Calculated properties

α-SiO₂ (cristobalite) (101) with 4.9 surface Si-H per nm², etch step (*O)3SiH + HF(g) + H2O(g) → (*O)2SiHF + *OH + H2O(g) (HF breaking the Si-O back bond, with H2O as the proton's relay), 1.63 nm² cell | RPBE//r2SCAN+rVV10 (remark: not checked against measurements) | co-adsorption energy of the two reactant molecules (negative if bound) -0.25 eV | energy of the separated products relative to the separated reactants 0.51 eV | energy of the separated products relative to the separated reactants for the best site found -0.07 eV | adsorbed product complex energy with respect to the isolated reactants 0.37 eV